DFT results

the reaction Ru(cymene)(tmm)* → Ru(cymene)* + tmm* on Ru(0001), cymene: p-cymene, tmm: trimethylenemethane by RPBE//rev-vdW-DF2 (remark: the path may rise further; only an estimate, as no saddle converged) => transition-state energy referenced to the vapour-phase reactant 2.12 eV
the reaction SiHI3* → SiHI2* + I* on Si-terminated IrSi(011) (axes b < a < c) by optB88-vdW//rev-vdW-DF2 (remark: the same calculation in rev-vdW-DF2 missed its lab check; it probably has a faster way to split; a reactant or product has no intact minimum) => transition-state energy referenced to the vapour-phase reactant -0.80 eV
the reaction SiH3OC(CH3)(CHC(CH3)(O))* → SiH2OC(CH3)(CHC(CH3)(O))* + H* on Cu(111) by rev-vdW-DF2 (remark: this method missed its lab check; it probably has a faster way to split) => transition-state energy referenced to the vapour-phase reactant -0.68 eV
CH$_3$OH* dissociation to CH$_2$OH* + H* on CH$_2$CHCH$_2$/Mo(110) with 2.7 CH$_2$CHCH$_2$ species/nm², lateral cell area: 1.12 nm² by optB88-vdW//rev-vdW-DF2 (remark: the same calculation in rev-vdW-DF2 missed its lab check on clean surfaces' barriers; any barrier to entering the layer is left out) => transition-state energy referenced to the vapour-phase reactant 0.21 eV
cleavage of chlorine from surface-bound Nb(CH$_3$)$_3$Cl$_2$, with Nb(CH$_3$)$_3$Cl and Cl both staying adsorbed, on NbSi$_2$(10$\bar{1}$2) terminated by silicon by RPBE//rev-vdW-DF2 (remark: the barrier may be too low, as DFT didn't follow the whole path) => transition-state energy referenced to the vapour-phase reactant 0.60 eV
cleavage of hydrogen from surface-bound CH$_3$NH$_2$, with CH$_3$NH and H both staying adsorbed, on RuAl(100) terminated by aluminum by optB88-vdW//rev-vdW-DF2 (remark: the same calculation in rev-vdW-DF2 missed its lab check) => transition-state energy referenced to the vapour-phase reactant -0.12 eV
surface reaction SiI$_3$CH$_3$* → SiI$_2$CH$_3$* + I* on the Si-terminated PtSi(011) surface (axes b < a < c) by RPBE//rev-vdW-DF2 => transition-state energy referenced to the vapour-phase reactant 0.63 eV
the reaction Cu(acac)2* → Cu(acac)* + acac* on Al-terminated θ-CuAl2(001) precovered with 5.5 C2H5 per nm², 1.83 nm² cell, acac: acetylacetonate by RPBE//rev-vdW-DF2 (remark: the surface itself rearranges; the layer rearranges into a higher form than its reference, and a lower one may exist; getting through the layer probably has a higher barrier) => transition-state energy referenced to the vapour-phase reactant 3.32 eV